- dinickel orthosilicate spinel, temperature: 300: r²SCAN+U Γ$_{4ph}$/Γ$_{total}$ of heat-carrying phonons at 300 K (r2SCAN+U, BTE) 3.1 %, phonon mean free path at 50% cumulative lattice thermal conductivity at 300 K (BTE, r2SCAN+U) 128.0 nm, enhancement of lattice thermal conductivity by isotopic purification at 300 K (r2SCAN+U) 2.7 %
- Zr$_{2}$TiCl$_{6}$ in P6$_{3}$/m, temperature: 300, grain: 20: r²SCAN+U+rVV10 Γ$_{4ph}$/Γ$_{total}$ of heat-carrying phonons at 300 K (r2SCAN+U, BTE) 3.1 %, phonon mean free path at 50% cumulative lattice thermal conductivity at 300 K (BTE, r2SCAN+U) 53.7 nm
- Pr2Cu2O5 in Pbam, temperature: 300: r²SCAN+U Γ$_{4ph}$/Γ$_{total}$ of heat-carrying phonons at 300 K (r2SCAN+U, BTE) 6.7 %, phonon mean free path at 50% cumulative lattice thermal conductivity at 300 K (BTE, r2SCAN+U) 16.6 nm
- K$_{2}$BaNi$_{3}$O$_{6}$ in P-1, temperature: 300: r²SCAN+U Γ$_{4ph}$/Γ$_{total}$ of heat-carrying phonons at 300 K (r2SCAN+U, BTE) 6.1 %, phonon mean free path at 50% cumulative lattice thermal conductivity at 300 K (BTE, r2SCAN+U) 23.3 nm
- CoCr(BO$_{3}$)$_{2}$ in R-3, temperature: 300: r²SCAN+U Γ$_{4ph}$/Γ$_{total}$ of heat-carrying phonons at 300 K (r2SCAN+U, BTE) 2.1 %, phonon mean free path at 50% cumulative lattice thermal conductivity at 300 K (BTE, r2SCAN+U) 77.5 nm
- Fe3Ge2O8 in C2/m, temperature: 300: r²SCAN+U Γ$_{4ph}$/Γ$_{total}$ of heat-carrying phonons at 300 K (r2SCAN+U, BTE) 10.0 %, phonon mean free path at 50% cumulative lattice thermal conductivity at 300 K (BTE, r2SCAN+U) 15.8 nm
- MgNiO2 in I41/amd, temperature: 300: r²SCAN+U Γ$_{4ph}$/Γ$_{total}$ of heat-carrying phonons at 300 K (r2SCAN+U, BTE) 5.7 %, phonon mean free path at 50% cumulative lattice thermal conductivity at 300 K (BTE, r2SCAN+U) 397.0 nm, enhancement of lattice thermal conductivity by isotopic purification at 300 K (r2SCAN+U) 2.9 %
- WMo$_{3}$O$_{6}$ in R3, temperature: 300: r²SCAN+U Γ$_{4ph}$/Γ$_{total}$ of heat-carrying phonons at 300 K (r2SCAN+U, BTE) 2.0 %, phonon mean free path at 50% cumulative lattice thermal conductivity at 300 K (BTE, r2SCAN+U) 96.3 nm, enhancement of lattice thermal conductivity by isotopic purification at 300 K (r2SCAN+U) 2.0 %
- Mg$_{2}$VO$_{3}$ in P-3m1, temperature: 300: r²SCAN+U Γ$_{4ph}$/Γ$_{total}$ of heat-carrying phonons at 300 K (r2SCAN+U, BTE) 9.4 %, phonon mean free path at 50% cumulative lattice thermal conductivity at 300 K (BTE, r2SCAN+U) 27.2 nm, enhancement of lattice thermal conductivity by isotopic purification at 300 K (r2SCAN+U) 7.7 %
- Er3Ni2Sb3O14 in C2, temperature: 300: r²SCAN+U Γ$_{4ph}$/Γ$_{total}$ of heat-carrying phonons at 300 K (r2SCAN+U, BTE) 11.5 %, phonon mean free path at 50% cumulative lattice thermal conductivity at 300 K (BTE, r2SCAN+U) 35.7 nm
- KNiO$_{2}$ in C2/m, temperature: 300: r²SCAN+U Γ$_{4ph}$/Γ$_{total}$ of heat-carrying phonons at 300 K (r2SCAN+U, BTE) 15.1 %, phonon mean free path at 50% cumulative lattice thermal conductivity at 300 K (BTE, r2SCAN+U) 7.1 nm
- MnVF$_{4}$ in P2/m, temperature: 300: r²SCAN+U Γ$_{4ph}$/Γ$_{total}$ of heat-carrying phonons at 300 K (r2SCAN+U, BTE) 12.1 %, phonon mean free path at 50% cumulative lattice thermal conductivity at 300 K (BTE, r2SCAN+U) 13.0 nm
- infinite-layer SrFeO$_{2}$, temperature: 300: r²SCAN+U Γ$_{4ph}$/Γ$_{total}$ of heat-carrying phonons at 300 K (r2SCAN+U, BTE) 8.3 %, phonon mean free path at 50% cumulative lattice thermal conductivity at 300 K (BTE, r2SCAN+U) 9.9 nm
- Fe$_{3}$InO$_{6}$ in Ia-3, temperature: 300, grain: 50: r²SCAN+U Γ$_{4ph}$/Γ$_{total}$ of heat-carrying phonons at 300 K (r2SCAN+U, BTE) 3.6 %, phonon mean free path at 50% cumulative lattice thermal conductivity at 300 K (BTE, r2SCAN+U) 71.4 nm, fraction of bulk lattice thermal conductivity retained at a grain size of 50 nm (300 K, r2SCAN+U) 50 %
- FeV$_{2}$O$_{6}$ in C2/c, temperature: 300: r²SCAN+U Γ$_{4ph}$/Γ$_{total}$ of heat-carrying phonons at 300 K (r2SCAN+U, BTE) 21.7 %, phonon mean free path at 50% cumulative lattice thermal conductivity at 300 K (BTE, r2SCAN+U) 5.6 nm
- murdochite (PbCu$_{6}$O$_{8}$), temperature: 300, grain: 50: r²SCAN+U Γ$_{4ph}$/Γ$_{total}$ of heat-carrying phonons at 300 K (r2SCAN+U, BTE) 4.0 %, phonon mean free path at 50% cumulative lattice thermal conductivity at 300 K (BTE, r2SCAN+U) 110.3 nm, fraction of bulk lattice thermal conductivity retained at a grain size of 50 nm (300 K, r2SCAN+U) 37 %
- CuRhO$_{2}$ in P6$_{3}$/mmc: r²SCAN+U Γ$_{4ph}$/Γ$_{total}$ of heat-carrying phonons at 300 K (r2SCAN+U, BTE) 12.2 %
- Ba$_{3}$CdCo$_{2}$O$_{6}$ in C2, temperature: 300: r²SCAN+U Γ$_{4ph}$/Γ$_{total}$ of heat-carrying phonons at 300 K (r2SCAN+U, BTE) 17.0 %, phonon mean free path at 50% cumulative lattice thermal conductivity at 300 K (BTE, r2SCAN+U) 19.5 nm
- CuBe$_{2}$CoO$_{4}$ in R3m: r²SCAN+U Γ$_{4ph}$/Γ$_{total}$ of heat-carrying phonons at 300 K (r2SCAN+U, BTE) 8.3 %
- Mg15NiO16 in R-3m, temperature: 300: r²SCAN+U Γ$_{4ph}$/Γ$_{total}$ of heat-carrying phonons at 300 K (r2SCAN+U, BTE) 9.9 %, phonon mean free path at 50% cumulative lattice thermal conductivity at 300 K (BTE, r2SCAN+U) 22.3 nm, enhancement of lattice thermal conductivity by isotopic purification at 300 K (r2SCAN+U) 12.5 %
- chromium orthoborate in R-3c, temperature: 300: r²SCAN+U Γ$_{4ph}$/Γ$_{total}$ of heat-carrying phonons at 300 K (r2SCAN+U, BTE) 2.7 %, phonon mean free path at 50% cumulative lattice thermal conductivity at 300 K (BTE, r2SCAN+U) 74.0 nm
- CuPd$_{3}$O$_{4}$ in Pnnm, temperature: 300: r²SCAN+U Γ$_{4ph}$/Γ$_{total}$ of heat-carrying phonons at 300 K (r2SCAN+U, BTE) 9.6 %, phonon mean free path at 50% cumulative lattice thermal conductivity at 300 K (BTE, r2SCAN+U) 170.9 nm, enhancement of lattice thermal conductivity by isotopic purification at 300 K (r2SCAN+U) 8.1 %
- Rh$_{3}$VO$_{6}$ in R3, temperature: 300: r²SCAN+U Γ$_{4ph}$/Γ$_{total}$ of heat-carrying phonons at 300 K (r2SCAN+U, BTE) 2.2 %, phonon mean free path at 50% cumulative lattice thermal conductivity at 300 K (BTE, r2SCAN+U) 154.1 nm
- La2MnHfO6 in P21/c, temperature: 300: r²SCAN+U Γ$_{4ph}$/Γ$_{total}$ of heat-carrying phonons at 300 K (r2SCAN+U, BTE) 8.4 %, phonon mean free path at 50% cumulative lattice thermal conductivity at 300 K (BTE, r2SCAN+U) 35.9 nm